Computed values

Y2Pt6Al in C2/m, (001) surface, 12.0 Å film | HSE06 | density of states within about 0.2 eV of the Fermi level 0.349 states/eV per atom
Cu1 Se1 Y2 in Cmcm, (100) surface, film 7.7 angstroms in thickness | HSE06 | density of states within about 0.2 eV of the Fermi level 0.638 states/eV per atom
Ba1 In1 Pt2 Sn1 in P2₁/m, (010) surface, film 4.7 angstroms in thickness | HSE06 | density of states within about 0.2 eV of the Fermi level 0.379 states/eV per atom
ZrGe in Cmcm, (010) surface, 10.1 Å film | HSEsol+SOC | density of states within about 0.2 eV of the Fermi level 0.494 states/eV per atom
purple gold (AuAl₂), (311) surface, film 5.4 angstroms in thickness | vdW-DF2 (remark: doubtful) | density of states within about 0.2 eV of the Fermi level 0.474 states/eV per atom
Ag1 Ga2 Sc2 in C2/m, (010) surface, film 6.3 angstroms in thickness | HSE06 | density of states within about 0.2 eV of the Fermi level 0.665 states/eV per atom
As1 Fe2 Ni1 in I4̄, (100) surface, film 9.1 angstroms in thickness | PBEsol | density of states within about 0.2 eV of the Fermi level 0.919 states/eV per atom | spin polarisation near the Fermi level -42.90 % | largest spin moment on one atom 2.683 μB
Mg1 N2 V1 in R3̄m, (112̄0) surface, film 5.8 angstroms in thickness | LDA | density of states within about 0.2 eV of the Fermi level 0.549 states/eV per atom | largest spin moment on one atom 0.000 μB
HfTa5Mo4 in P4/mmm, (101) surface, 9.5 Å film | PBEsol | density of states within about 0.2 eV of the Fermi level 1.060 states/eV per atom
Ag2 Au3 in P4/m, (110) surface, film 18.0 angstroms in thickness | r2SCAN | density of states within about 0.2 eV of the Fermi level 0.243 states/eV per atom
AgCu5 in Amm2 | HSE06 | density of states within about 0.2 eV of the Fermi level 0.243 states/eV per atom
C2 Mn3 in R3̄c | MS0 | density of states within about 0.2 eV of the Fermi level 0.267 states/eV per atom | spin polarisation near the Fermi level -26.93 % | largest spin moment on one atom 2.429 μB